First-principles data

Crystal & Symmetry & Method & Phonon-limited resistivity at 77 K from the Ziman formula (r2SCAN, including any spin-orbit correction) [μΩ·cm] \\
\hline
SrAuIn3 & I4mm & the Boltzmann equation for a metal (r²SCAN, scaled by Ziman's formula, with PBEsol's spin-orbit correction) & 3.66 \\